DFT results

crystal; system; functional; remark; result
initially bare TiN(111), ending in Ti, then modified (N replaced by 3 Cl: 1.1 per nm²); recoil ejection of Cl from the surface, 5.44 eV primary knock-on atom Cl in the topmost position, 3 Cl–Ti bonds to the slab, directed along the normal toward vacuum, 0.93 nm² cell, 0 K, one simulation; r²SCAN molecular dynamics; -; "mag. moment on the Cl (atomic spheres, 9.78 fs) 0.03 μ_B; mag. moment on the Cl (atomic spheres, 21.14 fs) 0.04 μ_B; mag. moment on the Cl (atomic spheres, 34.5 fs) 0.06 μ_B; mag. moment on the Cl (atomic spheres, 47.62 fs) 0.08 μ_B; mag. moment on the Cl (atomic spheres, 64.46 fs) 0.21 μ_B; mag. moment on the Cl (atomic spheres, 86.91 fs) 0.26 μ_B"
rearranged form of bare monoclinic HfO2(001), then modified (O replaced by 2 Cl: 0.9 per nm²); recoil ejection of Cl from the surface, kick along the outward normal to the Cl atom, which has 1 Cl-Hf bond to the surface and is outermost, 1.06 nm² cell at 0 K, one trajectory after a recoil of 6.837 eV; r²SCAN molecular dynamics; the fragment may still share charge with the slab where its flight was stopped; "mag. moment on the Cl (atomic spheres, 8.82 fs) 0.00 μ_B; mag. moment on the Cl (atomic spheres, 18.62 fs) 0.00 μ_B; mag. moment on the Cl (atomic spheres, 27.73 fs) 0.00 μ_B; mag. moment on the Cl (atomic spheres, 39.95 fs) 0.00 μ_B; mag. moment on the Cl (atomic spheres, 53.72 fs) 0.00 μ_B; mag. moment on the Cl (atomic spheres, 69.08 fs) 0.00 μ_B"